Simulation summary

compound & space group & system & method & result & experiment \\
\hline
Mn6Ga2SnSi3 & Cmmm & - & GGA-PBEsol & ρ 7.514 g/cm³; average nearest-neighbor distance 2.459 Å; length of lattice vector a 3.838 Å; cell length b 11.60 Å; c-axis length 6.670 Å; mean interatomic distance between gallium and its 12 nearest neighbouring atoms 2.689 Å & - \\
NaRhF6 & R-3 & - & r²SCAN & ρ 3.547 g/cm³; average nearest-neighbor distance 1.919 Å & - \\
CSi3 & R-3m & - & r²SCAN & ρ 2.710 g/cm³; average nearest-neighbor distance 2.023 Å; length of lattice vector a 3.409 Å; c-axis length 35.17 Å; average of the 4 shortest interatomic distances from the C site 2.012 Å & - \\
NaAgYInI6 & R3 & - & r²SCAN & ρ 4.559 g/cm³; average nearest-neighbor distance 3.098 Å; length of lattice vector a 7.866 Å; c-axis length 22.35 Å; mean interatomic distance between sodium and its 6 nearest neighbouring atoms 3.253 Å; mean interatomic distance between silver and its 6 nearest neighbouring atoms 3.089 Å & - \\
YInCu2Te4 & P2/m & - & r²SCAN & ρ 6.200 g/cm³; average nearest-neighbor distance 2.685 Å; length of lattice vector a 7.086 Å; cell length b 4.309 Å; c-axis length 7.411 Å; β angle of the conventional unit cell 95.34 deg & - \\
defect chalcopyrite ZnAl2Te4 & - & - & r²SCAN & ρ 4.815 g/cm³; average nearest-neighbor distance 2.641 Å; length of lattice vector a 6.042 Å; c-axis length 11.90 Å; shortest Zn nearest-neighbor distance 2.667 Å & density 4.95 g/cm³ (defect chalcopyrite, structure uncertain), a = 5.904, c = 12.05 Å (defect chalcopyrite, 298 K, structure uncertain) \\
La4Pt4SbP3 & Imm2 & - & r²SCAN & ρ 9.585 g/cm³; average nearest-neighbor distance 2.680 Å; length of lattice vector a 4.294 Å; cell length b 16.70 Å; c-axis length 7.491 Å; average of the 3 shortest interatomic distances from the P site 2.446 Å & - \\
AuF & I4_1/amd & - & r²SCAN & ρ 9.340 g/cm³; length of lattice vector a 6.523 Å & - \\
full-Heusler MnCo2Sn & - & uniaxial strain ε = -3% along [110] & r²SCAN & ρ 9.304 g/cm³; average nearest-neighbor distance 2.539 Å; minimum first-shell distance around Co 2.536 Å; longest center-to-vertex distance in the Co coordination polyhedron 2.598 Å; mean transverse normal strain 0.887 % & - \\
CsRbKP & F-43m & - & r²SCAN & ρ 3.375 g/cm³; average nearest-neighbor distance 3.585 Å; length of lattice vector a 8.280 Å; average of the 8 shortest interatomic distances from the P site 3.585 Å & - \\
Mg2GeO4 & Fd-3m & +2% biaxial strain in the (001) plane & r²SCAN & ρ 4.283 g/cm³; average nearest-neighbor distance 1.865 Å; minimum first-shell distance around Ge 1.792 Å; longest center-to-vertex distance in the Ge coordination polyhedron 1.792 Å; ε_zz (z normal to the (001) plane) -1.584 % & unstrained Mg2GeO4 (spinel, Fd-3m): density 4.389 g/cm³ (single crystal, 298 K) \\
ZrCuIn & P63mc & - & r²SCAN & ρ 7.852 g/cm³; average nearest-neighbor distance 2.681 Å; length of lattice vector a 4.411 Å; c-axis length 6.768 Å; average of the 7 shortest interatomic distances from the Cu site 2.720 Å & - \\